We ran B3LYP-D4/C-PCM with no outer waters on the Pt(C$_{10}$H$_{12}$N$_{2}$O$_{8}$)²⁻ ion in water solution (square planar, singlet, ligand bound by 2 amine N and 2 carboxyl O; ligand, in any protonation state: ethylenediaminetetraacetate) and found that its bond distance between the platinum centre and the ligand's amine N atom is 2.044 Å, its shortest Pt–O(carboxyl) bond length is 2.054 Å and its d$_{max}$(Pt–O_carboxyl) is 2.067 Å.